A neutral missing gold atom (V_Au) (next to 5 Sb and 1 Sn) in Au3SnSb2 (I4/mmm) (30-atom supercell, referenced to the pure elements) was studied in r²SCAN, where its defect formation enthalpy ΔHf equals 0.2 eV.
A neutral missing palladium atom (V_Pd) in MgLa2Pd2 (P4/mbm) (30-atom supercell, referenced to the pure elements) was studied in r²SCAN+D3(BJ)-ATM, where its defect formation enthalpy ΔHf equals 1.8 eV.
Within TM, neutral hydrogen at an interstitial site (H_i) in Au8In3 (C2/m) (In-rich case, periodic cell with 33 atoms) (remark: doubtful: it includes the strain energy of another functional's geometry) is found to have a defect formation enthalpy ΔHf of 0.9 eV.
A neutral missing palladium atom (V_Pd) in NaLuPd6O8 (Pm-3) (32-atom supercell, referenced to the pure elements) was studied in HSE06 (remark: doubtful: it includes the strain energy of another functional's geometry), where its defect formation enthalpy ΔHf equals 2.4 eV.
Within HSE06, a neutral arsenic-on-indium antisite defect (As_In) in Sr2InAs2 (Cc) (30-atom supercell, referenced to the pure elements) (remark: doubtful: it includes the strain energy of another functional's geometry) is found to have a defect formation enthalpy ΔHf of 0.1 eV.
Within optB88-vdW, neutral hydrogen at an interstitial site (H_i) in Sc7GaN8 (C2/m) (32-atom supercell, referenced to the pure elements) (remark: doubtful: it includes the strain energy of another functional's geometry) is found to have a defect formation enthalpy ΔHf of 0.9 eV.
Within HSE06, a neutral gold-on-scandium antisite defect (Au_Sc) in ScPtAu (I4mm) (27-atom supercell, referenced to the pure elements) (remark: doubtful: it includes the strain energy of another functional's geometry) is found to have a defect formation enthalpy ΔHf of 3.0 eV.
Within LDA, a neutral missing sulfur atom (V_S) in HfSnS2Te2 (P-3m1) (24-atom supercell, referenced to the pure elements) (remark: doubtful: it includes the strain energy of another functional's geometry) is found to have a defect formation enthalpy ΔHf of 1.7 eV.
Within PBEsol, a neutral missing copper atom (V_Cu) (site 2 of 4) in PtPd2Cu9 (P4/mmm) (48-atom supercell, referenced to the pure elements) is found to have a defect formation enthalpy ΔHf of 1.4 eV.
A neutral missing oxygen atom (V_O) (next to 2 Ca and 4 Mg) in Ca3MgO4 (P4/mmm) (32-atom supercell, referenced to the pure elements) was studied in r²SCAN, where its defect formation enthalpy ΔHf equals 6.5 eV.
Within PBEsol, a neutral phosphorus-on-boron antisite defect (P_B) in LaCo2BP (I4mm) (25-atom supercell, referenced to the pure elements) is found to have a defect formation enthalpy ΔHf of -1.2 eV.
A neutral Au vacancy in Ba2AuInO4 (P4/mmm) (32-atom cell, from the pure elements) was studied in r²SCAN, where its defect formation enthalpy ΔHf equals 2.1 eV.
Within PBEsol, a neutral missing tantalum atom (V_Ta) in Li3TaO4 (C2/m) (48-atom supercell, referenced to the pure elements) is found to have a defect formation enthalpy ΔHf of 16.4 eV.
A neutral missing hafnium atom (V_Hf) (next to 3 Se and 3 Te) in a sheet of HfSeTe (27-atom supercell, referenced to the pure elements) was studied in HSE06 (remark: doubtful: it includes the strain energy of another functional's geometry), where its defect formation enthalpy ΔHf equals 5.8 eV.
A neutral missing tellurium atom (V_Te) (site 1 of 2) in Zn4S2SeTe (P3m1) (48-atom supercell, referenced to the pure elements) was studied in r²SCAN, where its defect formation enthalpy ΔHf equals 2.2 eV.
A neutral selenium-on-gallium antisite defect (Se_Ga) (site 3 of 3) in In5Ga3TeSe7 (Pm) (32-atom supercell, referenced to the pure elements) was studied in r²SCAN+D3(BJ), where its defect formation enthalpy ΔHf equals 2.2 eV.